formula; space group; functional; remark; result; experimental value
AgGaSiSe₄; I-4; HSE; -; "high-frequency dielectric constant ε_∞ 6.58; index of refraction (n) 2.56; optical birefringence 0.006; sub-bandgap reflectance 0.193; α_e 26.3 Å³ per formula unit"; -
Ca₅Ge₂N₆; C2/c; r²SCAN; -; "high-frequency dielectric constant ε_∞ 5.12; ionic dielectric constant ε_ion 15.5; index of refraction (n) 2.26; optical birefringence 0.030; sub-bandgap reflectance 0.150; α_e 27.0 Å³ per formula unit"; -
Nb₃Sb₃O₁₃; Cm; r²SCAN; has imaginary modes; "high-frequency dielectric constant ε_∞ 4.56; index of refraction (n) 2.13; optical birefringence 0.211; sub-bandgap reflectance 0.131; α_e 38.2 Å³ per formula unit; highest polar longitudinal optical phonon frequency 907 cm^-1"; -
GaSiSe₃; P-31m; r2SCAN and r2SCAN+rVV10; -; "high-frequency dielectric constant ε_∞ 8.58; ionic dielectric constant ε_ion 7.85; index of refraction (n) 2.93; optical birefringence 0.777; sub-bandgap reflectance 0.241; α_e 19.7 Å³ per formula unit"; -
Ge₈Se₇S; P-1; r2SCAN and r2SCAN+rVV10; -; "high-frequency dielectric constant ε_∞ 12.4; ionic dielectric constant ε_ion 6.54; index of refraction (n) 3.52; optical birefringence 0.150; sub-bandgap reflectance 0.311; α_e 70.6 Å³ per formula unit"; -
CoTi(SO₄)₃; Cc; HSE; -; "high-frequency dielectric constant ε_∞ 2.97; index of refraction (n) 1.72; optical birefringence 0.019; sub-bandgap reflectance 0.071; α_e 21.9 Å³ per formula unit"; -
Ga₄SnSe₇; Pc; HSE; -; "high-frequency dielectric constant ε_∞ 6.55; index of refraction (n) 2.56; optical birefringence 0.111; sub-bandgap reflectance 0.192; α_e 49.1 Å³ per formula unit"; -
Li₂MnF₅; C2/c; r2SCAN+U and HSE06; -; "high-frequency dielectric constant ε_∞ 2.21; ionic dielectric constant ε_ion 5.48; index of refraction (n) 1.49; optical birefringence 0.054; sub-bandgap reflectance 0.038; α_e 5.74 Å³ per formula unit"; -
α-iron oxyhydroxide; -; r2SCAN+U and HSE06; -; "high-frequency dielectric constant ε_∞ 4.58; ionic dielectric constant ε_ion 8.39; index of refraction (n) 2.14; optical birefringence 0.066; sub-bandgap reflectance 0.132; α_e 4.53 Å³ per formula unit"; refractive index 2.39 (goethite (α), at 589 nm, single value), size of the birefringence 0.15 (goethite, at 589 nm)
C₆H₂₆As₂Mn₃N₈S₆; P-1; HSE; -; "high-frequency dielectric constant ε_∞ 3.57; index of refraction (n) 1.89; optical birefringence 0.131; sub-bandgap reflectance 0.095; α_e 59.3 Å³ per formula unit"; -
CuMg(SeO4)2; P21/c; HSE; -; "high-frequency dielectric constant ε_∞ 2.97; index of refraction (n) 1.72; optical birefringence 0.069; sub-bandgap reflectance 0.071; α_e 14.3 Å³ per formula unit"; -
LaAlMoO6; P312; r²SCAN; -; "high-frequency dielectric constant ε_∞ 4.51; ionic dielectric constant ε_ion 38.7; index of refraction (n) 2.12; optical birefringence 0.058; sub-bandgap reflectance 0.129; α_e 14.7 Å³ per formula unit"; -
YAgP₂Se₆; P-31c; HSE; -; "high-frequency dielectric constant ε_∞ 6.40; index of refraction (n) 2.53; optical birefringence 0.403; sub-bandgap reflectance 0.188; α_e 39.1 Å³ per formula unit"; -
YGaIrO₆; P-31c; r2SCAN and HSE06; -; "high-frequency dielectric constant ε_∞ 6.04; ionic dielectric constant ε_ion 15.2; index of refraction (n) 2.46; optical birefringence 0.288; sub-bandgap reflectance 0.178; α_e 16.3 Å³ per formula unit"; -
C10H12Nd2O14; P-1; HSE; -; "high-frequency dielectric constant ε_∞ 2.62; index of refraction (n) 1.62; optical birefringence 0.074; sub-bandgap reflectance 0.056; α_e 30.9 Å³ per formula unit"; -
C₂H₁₀F₁₀N₂Np₂; C2/c; r2SCAN+rVV10 and HSE06; -; "high-frequency dielectric constant ε_∞ 2.56; ionic dielectric constant ε_ion 7.74; index of refraction (n) 1.60; optical birefringence 0.039; sub-bandgap reflectance 0.053; α_e 19.7 Å³ per formula unit"; -